Calculated properties

1. tetragonal Ti6C2N (P42/mnm), (210) surface: RPBE E_ads(H) from RPBE -1.27 eV
2. B2 CoAl (Pm-3m), (110) surface: RPBE E_ads(H) from RPBE -0.59 eV, CO adsorption energy (RPBE) -1.88 eV, H adsorption energy minus CO adsorption energy (RPBE) 1.29 eV
3. Mg2Ga2Te5 (P-3m1), (0001) surface: RPBE E_ads(H) from RPBE 1.45 eV
4. tetragonal Pd3Te (I-4), (110) surface: RPBE E_ads(H) from RPBE 0.00 eV
5. hexagonal Mg2InN (P63/mmc), (0001) surface: RPBE E_ads(H) from RPBE -0.34 eV
6. orthorhombic Pd2Te (Pnma), (001) surface: RPBE E_ads(H) from RPBE 0.14 eV, OOH adsorption energy (RPBE) 4.337 eV, H adsorption energy minus OOH adsorption energy (RPBE) -4.20 eV
7. monoclinic La3Mg3Ni2 (C2/m), (100) surface: RPBE E_ads(H) from RPBE -0.68 eV, E_ads(S) from RPBE -3.14 eV, ΔE_H* − ΔE_S* (RPBE) 2.46 eV
8. rhombohedral Pd4Al3Ge (R3), (10-11) surface: RPBE E_ads(H) from RPBE 0.03 eV, E_ads(S) from RPBE -1.031 eV, ΔE_H* − ΔE_S* (RPBE) 1.06 eV